Computed values

PET-MAD-S 1.6 (machine-learned potential) predicts that Y2Ga3ScN6 [C2, no. 5] (remark: doubtful: the cell and its end members may not have kept one structure) has an energy of mixing ΔE_mix (reference states: Y5ScN6 and Ga5ScN6, both in space group C2/m) of 92.00 meV atom⁻¹.
PET-MAD-S 1.6 (machine-learned potential) gives Y4GaScN6 [C2/m] (remark: doubtful: the cell and its end members may not have kept one structure) an energy of mixing ΔE_mix (reference states: Y5ScN6 and Ga5ScN6, both in space group C2/m) of 73.88 meV atom⁻¹.